First-principles data

When Co4N (space group Pm-3m) (+1.12% shear strain between [001] and [110]) is calculated with GGA-PBE, the magnetic moment is 1.27 Bohr magnetons per atom.
We ran SevenNet-l3i5 (machine-learned potential) on Ga2Al2GeO8 (space group Cm) (+1% uniaxial strain along [001]) and found that its mean atomic volume is 10.8 Å3/atom.
When WS3 (space group No. 221) (-1.2% biaxial strain parallel to (111)) is calculated with GGA-PBEsol (remark: doubtful), the softest optical mode frequency at q = 0 (negative if unstable) is 59.45 1/cm.
When Cu2GaAlO4 (space group No. 164) (+2% biaxial strain parallel to (0001)) is calculated with GGA-PBEsol (remark: doubtful), the directional harmonic mean hole mass ⟨1/mh*⟩⁻¹ is 3.583 m₀.
When TaTi3Si4 (space group No. 47) is calculated with PET-OMAD-S (machine-learned potential), the bulk modulus K is 142 GPa.
We ran r2SCAN0 on Li3ScAs2Mo2O14 (space group No. 2) (in the unit cell of Li3AlAs2Mo2O14) and found that its theoretical minimum direct band gap is 5.557 eV.
When GeSiO4 (space group No. 4) is calculated with GGA-PBEsol, the mean atomic volume is 14.8 Å3/atom.
We ran PET-MAD-S 1.6+D3(BJ) (machine-learned potential) on wolframite-type ScTaO4 (space group No. 13) (-4.5% biaxial strain parallel to (001)) and found that its E_strained − E_unstrained is 50.87 meV per atom and its avg. in-plane stress (+ = tension) is -16.72 GPa.